First-principles data

Task: estimate the r²SCAN+rVV10 result for bis(2,4-dimethylpentadienyl)ruthenium adsorbed on a full inhibitor layer of acetic acid (bound by AcOH → C2H3O2* + ½ H2; 7.6 per nm²) on bare Ru(0001) (1.57 nm² cell).
Answer: shortest H···H distance between the molecule and an inhibitor 2.27 angstrom, height of the precursor Ru atom above the topmost heavy atom of the undisturbed layer 4.6 angstrom and Bader charge of the adsorbate 0.01 e

Q: What does r²SCAN+rVV10 give for bis(cyclopentadienyl)ruthenium adsorbed on a full inhibitor layer of acetylacetone (enol) (bound by Hacac → C5H7O2* + ½ H2; 3.4 per nm²) on bare TiN(100) slab (1.78 nm² of surface per supercell)?
A: The shortest H···H distance between the molecule and an inhibitor is 2.20 angstrom, the height of the precursor Ru atom above the topmost heavy atom of the undisturbed layer is 3.4 angstrom and the Bader charge of the adsorbate is 0.00 e.

Task: estimate the r²SCAN+rVV10 result for bis(ethylbenzene)molybdenum adsorbed on a full inhibitor layer of acetic acid (bound by AcOH → C2H3O2* + ½ H2; 7.4 per nm²), less one molecule per cell, on bare W(110) (1.48 nm² cell).
Answer: shortest H···H distance between the molecule and an inhibitor 2.22 angstrom, height of the precursor Mo atom above the topmost heavy atom of the undisturbed layer 4.3 angstrom and Bader charge of the adsorbate 0.00 e

Q: What does r²SCAN+rVV10 give for (cyclopentadienyl)tris(dimethylamido)hafnium adsorbed on a full inhibitor layer of 1-octanethiol (bound by OctSH → C8H17S* + ½ H2; 6.1 per nm²), less one molecule per cell, on bare (111) face of copper (1.48 nm² of surface per supercell)?
A: The shortest H···H distance between the molecule and an inhibitor is 2.11 angstrom, the height of the precursor Hf atom above the topmost heavy atom of the undisturbed layer is 3.2 angstrom and the Bader charge of the adsorbate is 0.01 e.